Computed values

| compound | system | functional | remark | result |
|---|---|---|---|---|
| cubic Y2O3 | V_{Y}-V_{O} associate, charge -2, spin 1/2, on the Y site with 6 O at a mean 2.28 Å, about C1 symmetry, nucleus: Y with 5 O at 2.22 to 2.30 Å, 4.2 Å from the atom with the most spin | PBEsol on HSE06 geometries | hardly checked against measurements for such a metal; the orbital term is left out, and may be large; the isotropic part lacks core polarization | ⁸⁹Y isotropic hyperfine coupling constant -85.9 MHz; ⁸⁹Y uniaxial hyperfine constant (A∥ − a_iso)/2 -6.39 MHz |
| a-SiO2 (4.1 F/nm²) | etch step (*O)2SiF2 + H2O(g) → (*O)SiF2(OH) + *OH (H2O breaking the Si-O back bond; once the site has reacted with 1 HF), 1.45 nm² slab cell, reaction at the Si with starting bonds of 1.56 and 1.57 Å to F and 1.60 and 1.60 Å to O, of which the 1.60 Å one is cleaved | rev-vdW-DF2//r²SCAN+rVV10 | r2SCAN+rVV10 missed its lab check on barriers; one patch of a glass that a learned potential made; one site of one small amorphous model; the surface is metastable, as it has a lower form | intrinsic activation barrier (referenced to the adsorbed reactants) 1.05 eV; transition state energy ETS referenced to the free reactants 0.65 eV; reverse activation barrier 1.04 eV |